Calculated properties

Calculations on interstitial Al in zinc-blende GaP (space group F-43m) (in the lowest form on its migration path) with hybrid DFT (HSE06) (remark: not checked against measurements) yield a triply degenerate eigenvalue of the elastic dipole tensor (q = +3, E_F = E_v, > 0 for dilatation of the crystal) of 12.4 eV.
With DFT-PBEsol, we obtain for an interstitial K atom in diamond cubic Si (space group Fd-3m, No. 227) (most stable configuration on the diffusion path) (remark: the same calculation in r2SCAN missed its lab check) a triply degenerate eigenvalue of the elastic dipole tensor (q = +1, E_F = E_v, > 0 for dilatation of the crystal) of 15.1 eV.
Calculations on P on the S site in zinc-blende ZnS (space group F-43m, No. 216) (energetically preferred configuration in each charge state) with DD-r2SCAN (remark: not checked against measurements) yield a triply degenerate eigenvalue of the elastic dipole tensor (q = -1, E_F = E_v, > 0 for dilatation of the crystal) of 0.9 eV.
With DFT (r2SCAN), we obtain for an interstitial H atom in fcc Rh (most stable configuration on the diffusion path) (remark: the same calculation in PBEsol missed its lab check) a principal value of the isotropic elastic dipole tensor, P (positive = expansive) of 4.3 eV.
Calculations on Hf on the Ru site in B2 AlRu with RPBE (remark: not checked against measurements) yield a principal value of the isotropic elastic dipole tensor, P (positive = expansive) of 12.4 eV.
With DFT-PBEsol, we obtain for a substitutional Li impurity in fcc Ni (remark: the same calculation in RPBE missed its lab check) a principal value of the isotropic elastic dipole tensor, P (positive = expansive) of -0.3 eV.
With DFT (r2SCAN), we obtain for Sn on the Ge site in zinc-blende SiGe (space group F-43m, No. 216) (ordered phase of the alloy, minimum-energy defect configuration at each q) (remark: the same atoms are lower as another defect; not checked against measurements) a principal value of the isotropic elastic dipole tensor, P, for q = 0 (positive = expansive) of 5.7 eV.
Calculations on interstitial H in CaF2 (space group Fm-3m) (in the lowest form on its migration path) with hybrid DFT (HSE06) (remark: a rival form or path lies close; not checked against measurements) yield a triply degenerate eigenvalue of the elastic dipole tensor (q = -1, E_F = E_v, > 0 for dilatation of the crystal) of 4.5 eV.
Calculations on a substitutional Au impurity in body-centered cubic Mo with DFT (r2SCAN) (remark: the same calculation in PBEsol missed its lab check) yield a principal value of the isotropic elastic dipole tensor, P (positive = expansive) of 2.5 eV.
With DFT (r2SCAN), we obtain for In on the Ta site in cubic TaC (remark: not checked against measurements) a principal value of the isotropic elastic dipole tensor, P (positive = expansive) of 8.9 eV.
Calculations on an interstitial Li atom in zinc-blende GaAs (energetically preferred configuration in each charge state) with hybrid DFT (HSE06) yield a triply degenerate eigenvalue of the elastic dipole tensor (q = +1, E_F = E_v, > 0 for dilatation of the crystal) of 4.1 eV.
Calculations on a substitutional Pd impurity in fcc Cu with DFT (r2SCAN) (remark: the same calculation in PBEsol missed its lab check) yield a principal value of the isotropic elastic dipole tensor, P (positive = expansive) of 4.1 eV.
Calculations on a vacancy in fcc Al (most stable configuration on the diffusion path) with RPBE (remark: the same calculation in PBEsol missed its lab check) yield a principal value of the isotropic elastic dipole tensor, P (positive = expansive) of -2.2 eV.
Calculations on Mn on Zn's site in wurtzite ZnO (space group P63mc) (in its lowest form at each charge) with DFT (r2SCAN) (remark: not checked against measurements) yield a principal value of the isotropic elastic dipole tensor, P, for q = 0 (positive = expansive) of 2.5 eV.
With DFT (r2SCAN), we obtain for Be on the Si site in 3C-SiC (energetically preferred configuration in each charge state) (remark: not checked against measurements) a triply degenerate eigenvalue of the elastic dipole tensor (q = -2, E_F = E_v, > 0 for dilatation of the crystal) of -0.6 eV.
Calculations on Mg on the Co site in CaF2-type CoSi2 with DFT-PBEsol (remark: not checked against measurements) yield a principal value of the isotropic elastic dipole tensor, P (positive = expansive) of 17.8 eV.